When Ca9Ag18Cd2Ga16 in C2/m (two solute atoms far from each other) is calculated with DFT-r2SCAN, the DOS near EF (about ±0.4 eV) is 0.459 states/eV per atom and the E_int of the pair (< 0 for attraction) is -0.029 eV.

When InAu3Sn3 in R-3 is calculated with DFT (LDA), the DOS near EF (about ±0.4 eV) is 0.414 states/eV per atom.

When a neutral barium vacancy defect (Vac_{Ba}) in Ba2CaMg3 in P4/mmm (24-atom simulation cell) is calculated with DFT-PBEsol, the DOS near EF (about ±0.4 eV) is 0.981 states/eV per atom.

We ran DFT-HSE06 on a substitutional tungsten impurity at the zirconium site (W_{Zr}) in YZr2Pt9 in P4/mmm (1 out of 4) and found that its DOS near EF (about ±0.4 eV) is 0.163 states/eV per atom.

When a neutral hafnium-on-palladium antisite (Hf_{Pd}) (site 2 of 5) in HfPd14Ag in P4/mmm (32-atom simulation cell) is calculated with r2SCAN-L (remark: doubtful), the DOS near EF (about ±0.4 eV) is 0.921 states/eV per atom.

When Ca2Ag4ZnAl3 in P-4m2 is calculated with DFT-PBEsol, the DOS near EF (about ±0.4 eV) is 0.496 states/eV per atom.

When In5N2As3 in Cm is calculated with DFT-PBEsol, the DOS near EF (about ±0.4 eV) is 0.067 states/eV per atom.

When a neutral C vacancy (site 3 of 3) in TiTaNb2C3 in R3m (28-atom cell) is calculated with DFT-PBEsol, the DOS near EF (about ±0.4 eV) is 0.410 states/eV per atom.

We ran DFT-r2SCAN on a neutral hafnium vacancy defect (Vac_{Hf}) (site 1 of 2) in Hf2CSn in R3m (28-atom simulation cell) and found that its DOS near EF (about ±0.4 eV) is 0.324 states/eV per atom.

When Ti2CSb in R-3m is calculated with LDA+SOC, the DOS near EF (about ±0.4 eV) is 0.825 states/eV per atom.

We ran DFT-PBEsol on Nb2Mn3Pt in P63/mmc and found that its DOS near EF (about ±0.4 eV) is 1.006 states/eV per atom.

We ran DFT-HSE06 on a substitutional manganese impurity at the molybdenum site (Mn_{Mo}) (site 1 of 2) in Ta4NbMo2C7 in Cm (1 out of 6) and found that its DOS near EF (about ±0.4 eV) is 0.281 states/eV per atom, its DOS spin polarization near EF is 0.65 %, its net spin magnetisation per cell is 4.416 μ_B and its largest single-site spin moment (m_max) is 3.841 μ_B.

We ran DFT-r2SCAN on HfRh6Ge3P in P-6m2 and found that its DOS near EF (about ±0.4 eV) is 0.445 states/eV per atom.

We ran DFT-PBEsol on a substitutional tin impurity at the indium site (Sn_{In}) (4-fold site) in Pd3In7 in Im-3m (1 out of 28) and found that its DOS near EF (about ±0.4 eV) is 0.224 states/eV per atom.

When a neutral magnesium vacancy defect (Vac_{Mg}) (site 1 of 2) in Mg2La in P63/mmc (36-atom simulation cell) is calculated with DFT-HSE06, the DOS near EF (about ±0.4 eV) is 0.830 states/eV per atom.

We ran DFT-r2SCAN on a substitutional lead impurity at the silicon site (Pb_{Si}) in LaV2Si2C in P4/mmm (1 out of 8) and found that its DOS near EF (about ±0.4 eV) is 0.626 states/eV per atom.